Simulation summary

When a Si dangling bond (backed by three N) near the interface of Si3N4 on the polar faces of Al0.25Ga0.75N (5.1 Å into the amorphous Si3N4 from interface 2, the N face, (000-1), of Al0.25Ga0.75N against Si3N4, total charge 0, reaction: Si-H + HF → Si-F + H2) is calculated with HSE06 + transition-state theory with a kT/h prefactor (remark: one path at one site in one model; not checked against measurements), the log10(kf/s⁻¹) with zero-point energy correction at 125 °C is -7.5, the log10(kf/s⁻¹) with zero-point energy correction at 400 °C is 1.1, the log10 of the ZPE-corrected reverse rate constant in s⁻¹ at 125 °C is 4.5 and the log10 of the ZPE-corrected reverse rate constant in s⁻¹ at 400 °C is 8.2.

We ran RPBE//r²SCAN+rVV10 on the etch step *Ga + *AsH2 + HCl(g) → *Ga-Cl + AsH3(g) (HCl turning AsH2 into AsH3; once the site has reacted with 1 HCl) on GaAs(110), with one OH on each top Ga and one H on each top As (1.35 nm² cell) (remark: not checked against measurements; other bonds change too; the surface is metastable, as it has a lower form) and found that its E_ads before reaction (negative = bound) is -0.44 eV and its reaction energy from the separated reactants to the separated products, at the best site found is -0.52 eV.

When V_O near the SiO2/Si0.5Ge0.5(001) interface, Si0.5Ge0.5 strained to Si (d = 4.5 Å from interface 2 into a-SiO2, local coordination 2 × Si) is calculated with DFT-r2SCAN (remark: one site in one model; one charge is only metastable; not converged with the cell's size; the same calculation in HSE06 missed its lab check), the Fermi level position above the Si0.5Ge0.5 VBM where the stable charge state changes between +2 and +1 is -0.70 eV and the Fermi level position above the Si0.5Ge0.5 VBM where the stable charge state changes between +2 and 0 is -1.62 eV.

When a Ga atom (bonded to 4 O at 1.84 to 1.89 Å) in Ga-Zn-O in the amorphous phase (Ga:Zn at. ratio 1:2) (defect-free, melt-quenched sample 1) is calculated with LAK on r²SCAN geometries (remark: such values missed their lab check; a learned potential made the glass), the ⁷¹Ga quadrupole coupling constant (C_Q) is -21.9 MHz.

When the reaction [C4H7O]* + Ru(tmm)(CO)3 → [C4H7O]Ru(tmm)(CO)2* + CO (Ru(tmm)(CO)3 = tricarbonyl(trimethylenemethane)ruthenium) at a full inhibitor layer of butanal (bound by butanal → C4H7O* + ½ H2; 5.6 per nm²) on TiN (100), bare (1.78 nm² surface unit cell, gas-phase pressure of 10 Pa) is calculated with transition-state theory on r²SCAN+rVV10 (remark: not checked against measurements; an unconfirmed saddle; its electronic state is in doubt; the separated products may be too high; with estimated vibrations), the log10 of the site-normalized net reaction rate in s⁻¹ at 150 °C, with competing channels neglected is -31.2, the log10 of the site-normalized net reaction rate in s⁻¹ at 250 °C, with competing channels neglected is -25.7 and the log10 of the site-normalized net reaction rate in s⁻¹ at 350 °C, with competing channels neglected is -21.9.

When a Si dangling bond (backed by two Si and one O) near the interface of SiO2 on Si(001) (model 3) (0.7 Å into the Si from interface 2, total charge 0, reaction: Si-H → bare Si + H in a nearby bond) is calculated with r²SCAN + harmonic transition-state theory (remark: one path at one site in one model; only H's modes are counted; no tunnelling; the same calculation in HSE06 missed its lab check), the KIE (kH/kD) of the forward reaction at 125 °C is 2.0, the KIE (kH/kD) of the forward reaction at 400 °C is 1.7, the hydrogen/deuterium rate ratio of the back reaction at 125 °C is 1.6 and the hydrogen/deuterium rate ratio of the back reaction at 400 °C is 1.5.

When the second activated complex in the rupture of the Si–N bond of Si(NH2)(OH)2–NHSiH3 (a cluster mimicking silicon nitride) by HF2⁻ in aqueous medium (3 further explicit waters, etchant at 1 mol/L, associative path; at this point: H transfer) is calculated with B3LYP-D4/C-PCM, the r(Si–N_leaving) is 1.898 Å and the imaginary frequency (absolute value) is 835 cm-1.

When gaseous ZrO (name: zirconium monoxide) is calculated with ωB97X-D3(BJ) (remark: a ground state's spin is unsure), the Zr–O distance is 1.710 Å.

We ran DFT-r2SCAN on the magnesium interstitial in GaP and found that its Bader charge of the Mg atom in charge state +2 is 1.65 e and its Bader charge of the Mg atom in charge state 0 is 1.64 e.

When the cleavage of the Ge–Ge bond in the Ge cluster model Ge(OH)3-GeH3 by aqueous HF2⁻ (explicit solvation by 3 further H2O, 1 mol dm⁻³ etchant, by an associative mechanism) is calculated with ωB97M-V/SMD//B3LYP-D4 (remark: this method missed its lab check), the electronic energy change from the isolated reactants to the product complex is -79.4 kJ/mol.

When vacancies created by randomly removing Al atoms in cubic AlMo3 (space group Pm-3n) (concentration 25% on the aluminum sublattice, 6.2 per 100 sites overall) is calculated with DFT-PBEsol, the DOS at EF is 0.57 states/(eV atom).

We ran PBE0-D3(BJ)//ωB97X-D3(BJ) on the gas-phase dissociative ionization e⁻ + GaMeEt → GaMe⁺ + C2H5 + 2 e⁻ (remark: not checked against measurements) and found that its thermodynamic threshold (T = 0 K) is 8.95 eV.